First-principles data

formula & symmetry & system & lab value & theory & remark & electron effective mass [mₑ] \\
\hline
LiAgF$_4$ & P2$_1$/c, no. 14 & under uniaxial strain of +3% in the [100] direction & - & r²SCAN & doubtful & 3.56 \\
ordered Sn$_{0.5}$Ge$_{0.5}$Se & Cmc2$_1$, no. 36 & - & - & SCAN & - & 0.22 \\
Sn$_2$GeSiO$_8$ & P2/m, no. 10 & under biaxial strain of +1.5% in the (001) plane & - & GGA-PBEsol & - & 0.22 \\
huntite-type LaSc$_3$B$_4$O$_{12}$ & - & under uniaxial strain of -3% in the [1$\bar{1}$00] direction, other dimensions fixed & - & GGA-PBEsol & - & 5.25 \\
SrMgSe$_2$ & P4/mmm, no. 123 & - & - & r²SCAN & doubtful & 0.16 \\
Sr$_2$TiSnO$_6$ & P4/mmm, no. 123 & applied [110]–[001] shear of +4.5% & - & GGA-PBEsol & - & 0.40 \\
SnGeSiN4 & Cm & - & - & GGA-PBEsol & - & 0.28 \\
Zn$_3$S$_2$Se & P3m1, no. 156 & under biaxial strain of +4.5% in the (0001) plane & - & GGA-PBEsol & - & 0.13 \\
K$_2$TaNbO$_6$ & Pm, no. 6 & under biaxial strain of -3% in the (001) plane & - & GGA-PBE & - & 0.40 \\
Ba2LaNbO6 & C2/m & - & - & PW91 & - & 0.80 \\
La$_2$Si$_2$O$_7$ & P2$_1$/m, no. 11 & - & - & r²SCAN & - & 0.89 \\
ordered InCl$_{0.75}$Br$_{0.25}$ & P4/mmm, no. 123 & - & - & GGA-PBEsol & doubtful & 0.13 \\
SiO$_2$ & P6$_2$22, no. 180 & under uniaxial strain of +1.5% in the [1$\bar{1}$00] direction, other dimensions fixed & SiO2 (amorphous): electron mass = 0.5 m_e (film, tunnelling effective mass, thermally grown thin oxide, Fowler-Nordheim tunnelling) & AM05 & - & 0.53 \\
AlNaCs$_{2}$Cl$_{6}$ & Fm-3m, No. 225 & - & - & r²SCAN & - & 0.45 \\
ZnSc$_2$SiO$_6$ & I4/m, no. 87 & - & - & GLLB-SC & - & 1.44 \\
Cs2SnGeCl6 & P4/m & - & - & GGA-PBEsol & - & 0.14 \\
GaBP2 & P3m1 & +1.6% biaxial strain in the (0001) plane & - & PBE+D3(BJ) & - & 0.33 \\
Cd$_2$Al$_3$GaS$_8$ & C2, no. 5 & - & - & GGA-PBEsol & - & 0.25 \\
10H-ZnS & - & - & ZnS (phase not stated): electron mass = 0.28 m_e (at Γ) & PBEsol+D3(BJ) & - & 0.17 \\
Be$_2$YN$_2$Cl & P$\bar{6}$m2, no. 187 & under biaxial strain of +1.6% in the (0001) plane & - & GGA-PBEsol & - & 1.08 \\
Ge$_2$Sc$_2$S$_5$ & P$\bar{3}$m1, no. 164 & - & - & rev-vdW-DF2 & - & 0.38 \\
ScGaAlN$_3$ & I4mm, no. 107 & under biaxial strain of -1% in the (001) plane & - & GGA-PBE & doubtful & 0.25 \\
zircon-type ScPO$_4$ & I4$_1$/amd, no. 141 & under uniaxial strain of -0.75% in the [110] direction & - & r²SCAN & doubtful & 2.56 \\
Mg$_2$Cd$_2$ZnHgTe$_6$ & C2, no. 5 & under biaxial strain of -0.5% in the (100) plane & - & r²SCAN & - & 0.12 \\
cubic BaZrO3 & Pm-3m & -1.5% biaxial strain in the (001) plane & - & GGA-PBE & - & 0.49 \\
PbGeO$_2$ & Cm, no. 8 & - & - & r²SCAN & doubtful & 0.49 \\
InAlO$_3$ & P6$_3$/mmc, no. 194 & - & - & rSCAN & - & 0.29 \\
demicheleite-(Br) (BiSBr) & Pnma, no. 62 & - & - & PBE+D3 & - & 0.38 \\
Ga$_2$BAl$_3$N$_6$ & P31m, no. 157 & under biaxial strain of +2% in the (0001) plane & - & GGA-PBEsol & - & 0.28 \\
LaCuNCl & R3m, no. 160 & - & - & GGA-PBE & doubtful & 0.82 \\
Ba$_2$SrTi$_3$O$_9$ & P4mm, no. 99 & ε$_{biax}$ = -2.4% in the (001) plane, all other strains zero & - & revPBE & - & 0.61 \\
ScInAlN$_3$ & P3m1, no. 156 & - & - & GGA-PBE & - & 0.54 \\